Compound, System, Method, Remark, Result
SiH3SiH2SiH2* → SiH2SiH2* + SiH3* on Ni/Si-terminated NiSi(111), -, rev-vdW-DF2, not checked against measurements, ΔE_rxn (species adsorbed separately) -1.15 eV
"RuH2(PF3) on Al-precovered (7.4 nm⁻²), Al-terminated RuAl(100)", 1.07 nm² cell, rev-vdW-DF2, -, "shortest interfacial Ru–Al bond, adsorbate Ru to surface Al 2.44 Å; shortest interfacial H–Al bond, adsorbate H to surface Al 1.85 Å; Ru–P bond length in the adsorbate 2.21 Å; longest F-P bond length in the adsorbate 1.60 Å; Ru–H bond length in the adsorbate 1.71 Å"